Task: estimate the r²SCAN result for Pd₆NiAu (space group P4/mmm) (spins alternating (110) planes).
Answer: ρ_calc 12.51 g cm⁻³ and nearest-neighbor distance averaged over all atoms 2.707 angstrom

Q: What does vdW-DF2 give for otavite (CdCO₃) (space group R3̄c)?
A: The computed minimum direct energy gap is 3.368 eV.